First-principles data

r2SCAN gives BaCa2RuFe2O9 in P3m1, trigonal (remark: doubtful: the cell and its end members may not have kept one structure) an energy of mixing from Ba3RuFe2O9 and Ca3RuFe2O9 in the P-3m1 structure of 13.18 meV/atom. r2SCAN predicts that CaRuNiGa2 in I-4m2, tetragonal has a density of states within about 0.2 eV of the Fermi level of 0.291 states/eV per atom. PET-MAD-S 1.6 (machine-learned potential) predicts that Sr3Mg2Cd2La in I4mm, tetragonal has a shear modulus (Hill average) of 14.73 GPa, a Young's modulus (Hill average) of 37.02 GPa, a highest zone-centre vibration of the computed cell of 185.5 cm⁻¹, an energy of mixing from Sr3Mg4La and Sr3Cd4La in the P4/mmm structure of 8.776 meV/atom, a Poisson's ratio (Hill average) of 0.256 and a longitudinal speed of sound in a polycrystal of 3.274 km/s. BEEF-vdW gives a neutral P-site vacancy in Y6GeP2Se3 in P-1, triclinic (vs. pure elements, 36 atoms/cell) (remark: doubtful: it includes the strain energy of another functional's geometry) a formation energy of 4.08 eV. PBEsol gives a neutral Ir vacancy in IrO3 in R-3c (32-atom cell) a density of states within about 0.4 eV of the Fermi level of 0.478 states/eV per atom. PBEsol predicts that the (110) surface of RuRh2NiAl4 in P4mm (6.3 Å film) has a surface energy of 2.17 J/m². HSE06 gives Eu substituting for La in MgLa2TiO6 in P21/c (1 in 8) (remark: doubtful) a calculated widest gap near the Fermi level of 2.912 eV. PBEsol predicts that a film with its surfaces parallel to the (11-20) planes of RbTeF6 (around 8 Å in thickness, indices relative to the ordered structure's axes) (remark: doubtful: the average over energy may be far from the value at the Fermi level itself, and can even change the other way) has a density of states within about 0.2 eV of the Fermi level of 0.636 states/eV per atom. LDA predicts that Bi3GaS3Te2Se in Pm (remark: doubtful: it includes the strain energy of another functional's geometry) has a formation energy of -0.34 eV per atom. PET-OMat-S (machine-learned potential) gives Ag4PtCu3 in C2/m a volume of 15.4 Å³ per atom. PBEsol gives a film with its surfaces parallel to the (11-20) planes of BaMgAu2 (around 14 Å in thickness, indices relative to the ordered structure's axes, outermost Au exchanged for Pd) a work function of 3.14 eV. r2SCAN gives Ti4Fe2Ir4Pd2Zn3Ga in Fmm2, orthorhombic a calculated band gap of 0.00 eV.